Computed values

compound; symmetry; system; theory; remark; maximum stable charge state [e]; lowest value of q among the stable charge states [e]
B4C; Cm; Ta interstitial (Ta_i); DD-RSH-CAM; "a lower state may be missing; a further charge may be stable; this method missed its lab check"; 3; -3
HfZrO4; P-1; Au on Hf's site, an ordered alloy; DD-RSH-CAM; -; 1; -3